DFT results

Au2NbAl [P4/mmm] was studied in DFT-r2SCAN, where its electrons per atom (filled shells, Au 5d) equals 9.6, its band centre from the Fermi level (filled shells, Au 5d) equals -5.56 eV, its electrons per atom (filled shells, Nb 4d) equals 4.3, its band centre from the Fermi level (filled shells, Nb 4d) equals -2.07 eV, its electrons per atom (filled shells, Al 3p) equals 2.5 and its band centre from the Fermi level (filled shells, Al 3p) equals -4.84 eV.